DFT results

antipolar orthorhombic (Pbca) HfO2 with Sc on 6.25% of the cation sites and compensating vacancies on 1.56% of the O sites, clamped to the polar phase's (111) plane at -1% biaxial strain, in its own lowest orientation, one quasi-random Hf30Sc2O63 cell | r²SCAN+rVV10 (remark: not checked against measurements) | shortest cell edge in the pseudocubic setting 4.983 angstrom | intermediate edge length of the pseudocubic cell 5.039 angstrom | maximum pseudocubic lattice parameter 5.205 angstrom
potassium-doped HfO2, monoclinic P21/c polymorph, 6.25% cation-site substitution, 4.69% of O sites vacant as compensation, no applied stress, one SQS realization with cell contents Hf30K2O61 | DFT-LDA (remark: not checked against measurements) | shortest cell edge in the pseudocubic setting 5.048 angstrom | intermediate edge length of the pseudocubic cell 5.158 angstrom | maximum pseudocubic lattice parameter 5.241 angstrom
tetragonal (P42/nmc) ZrO2 with C on 1.56% of the anion sites and compensating vacancies on 1.56% of the O sites, stress-free, Zr32CO62 cell | HSE (remark: not checked against measurements) | shortest cell edge in the pseudocubic setting 5.085 angstrom | intermediate edge length of the pseudocubic cell 5.085 angstrom | maximum pseudocubic lattice parameter 5.178 angstrom
antipolar orthorhombic (Pbca) ZrO2 with Ga on 6.25% of the cation sites and compensating vacancies on 1.56% of the O sites, clamped to the polar phase's (001) plane at -1% biaxial strain, in its own lowest orientation, one quasi-random Zr30Ga2O63 cell | DFT-LDA (remark: not checked against measurements) | shortest cell edge in the pseudocubic setting 4.957 angstrom | intermediate edge length of the pseudocubic cell 5.057 angstrom | maximum pseudocubic lattice parameter 5.145 angstrom